{"formula": "monoclinic HfO2", "case": "Sc–Lu defect pair (Sc_Hf–Lu_Hf), charge -1, spin 1/2, about C1 symmetry, nucleus: Sc with 7 O at 2.06 to 2.25 Å, part of the defect, 2.1 Å from the atom with the most spin", "xc": "PBEsol on HSE06 geometries", "remark": "transition-metal guests' couplings missed their lab check; this charge is never the stable one", "Fermi contact hyperfine coupling of ⁴⁵Sc [MHz]": -10.3, "axial ⁴⁵Sc HFC parameter b (A_∥ = A_iso + 2b) [MHz]": 0.30}
{"formula": "rock-salt MgO", "case": "Sc atom occupying a Mg lattice site (Sc_Mg), charge 0, spin 1/2, about D4h symmetry, nucleus: Sc with 6 O at 2.14 to 2.21 Å, part of the defect and with the most spin", "xc": "DD-PBE0 on HSE06 geometries", "remark": "transition-metal guests' couplings missed their lab check; the orbital term is left out, and may be large", "Fermi contact hyperfine coupling of ⁴⁵Sc [MHz]": -140, "axial ⁴⁵Sc HFC parameter b (A_∥ = A_iso + 2b) [MHz]": -42.0}